DFT results

Formula, Symmetry, Case, Method, Remark, Result
pyrite PdSe2, -, "copper dopant on a palladium site (Cu_Pd), dopant: Cu, 25%", DFT-LDA, -, "near-Fermi-level density of states (DOS, window half-width ≈ 0.4 eV) 0.566 states/eV per atom"
trigonal TiHf2CN2, P3m1, -, DFT (PBE), -, "near-Fermi-level density of states (DOS, window half-width ≈ 0.4 eV) 0.309 states/eV per atom"
orthorhombic ScYB4, Pmmm, -, DFT (PBE), -, "near-Fermi-level density of states (DOS, window half-width ≈ 0.4 eV) 0.322 states/eV per atom"
rock-salt HfC, Fm-3m, "neutral C vacancy, 32-atom cell", DFT (PBEsol), -, "near-Fermi-level density of states (DOS, window half-width ≈ 0.4 eV) 0.189 states/eV per atom"
cubic Laves phase Al2Lu, -, "strontium dopant on a lutetium site (Sr_Lu), 1 out of 8", DFT (PBEsol), -, "near-Fermi-level density of states (DOS, window half-width ≈ 0.4 eV) 0.491 states/eV per atom"
monoclinic NiPdSi2, P21/m, -, DFT (PBE), -, "near-Fermi-level density of states (DOS, window half-width ≈ 0.4 eV) 0.325 states/eV per atom"
rhombohedral ZrTiCN, R3m, "phosphorus dopant on a carbon site (P_C), 1 out of 7", r2SCAN meta-GGA, -, "near-Fermi-level density of states (DOS, window half-width ≈ 0.4 eV) 0.303 states/eV per atom"
rock-salt ZrN, Fm-3m, "B substituting for N, 1 in 16", rVV10, -, "near-Fermi-level density of states (DOS, window half-width ≈ 0.4 eV) 0.336 states/eV per atom"
MgLi, R-3m, -, DFT (PBEsol), -, "near-Fermi-level density of states (DOS, window half-width ≈ 0.4 eV) 0.416 states/eV per atom"
rhombohedral ZrHfCN, R3m, "neutral carbon-on-nitrogen antisite defect (C_N), calculated in a cell of 28 atoms", r2SCAN+rVV10, -, "near-Fermi-level density of states (DOS, window half-width ≈ 0.4 eV) 0.213 states/eV per atom"
L10 CuNi, -, "platinum dopant on a copper site (Pt_Cu), 1 out of 16", DFT (PBE), doubtful, "near-Fermi-level density of states (DOS, window half-width ≈ 0.4 eV) 1.155 states/eV per atom; spin polarization around the Fermi energy -19.86 %; M_tot per cell 2.9 μB"
tetragonal Al3CuNiPt, P4mm, "neutral platinum vacancy (V_Pt), calculated in a cell of 24 atoms", r2SCAN meta-GGA, -, "near-Fermi-level density of states (DOS, window half-width ≈ 0.4 eV) 0.274 states/eV per atom"